GGA-PBEsol gives PdNi (space group R-3m, #166) a lattice parameter a of 2.655 Å, a lattice parameter c of 12.52 Å, a density of 10.76 g cm⁻³, an avg. NN distance r_NN of 2.589 Å and a closest atom–atom distance of 2.589 Å.
DFT-LDA predicts that HfTiC2 (space group R-3m, #166) has a lattice parameter a of 3.137 Å and a lattice parameter c of 15.29 Å.
GGA-PBEsol gives FePtPd2Ni2 (space group C2) a lattice parameter a of 4.616 Å, a cell parameter along the b axis of 8.013 Å, a lattice parameter c of 4.474 Å, a density of 12.40 g cm⁻³, an avg. NN distance r_NN of 2.600 Å and an interaxial angle β in the conventional cell of 109.9 °.
GGA-PBEsol gives Mg on the Li site (MgLi) in tetragonal γ-LiAlO2 (1 out of 8) a lattice parameter a of 5.228 Å, a lattice parameter c of 6.316 Å, a doped-site bond distance d_avg, averaged over the 4 nearest neighbours of 2.009 Å and an atomic volume change ΔΩ/Ω_0 of 2.955 %.
GGA-PBE predicts that Ag2CuSn (space group P21/m, #11) (at a (001) biaxial strain of -1.2%, indices referred to the ordered structure's axes) has a lattice parameter a of 4.907 Å, a cell parameter along the b axis of 4.604 Å and a lattice parameter c of 6.312 Å.
GGA-PBEsol predicts that WMoO6 (space group Pmma, #51) has a lattice parameter a of 7.496 Å, a cell parameter along the b axis of 3.768 Å, a lattice parameter c of 7.897 Å, a density of 5.595 g cm⁻³, an avg. NN distance r_NN of 1.819 Å and an average distance d_avg from Mo to the 5 nearest atoms of 1.861 Å.
GGA-PBE gives defect chalcopyrite HgGa2Se4 a lattice parameter a of 5.883 Å and a lattice parameter c of 11.03 Å. Experiment gives it a = 5.72, c = 10.762 Å (tetragonal, ordered phase).
r²SCAN predicts that MgCd5Te6 (space group P3m1, #156) has a lattice parameter a of 4.623 Å and a lattice parameter c of 22.71 Å.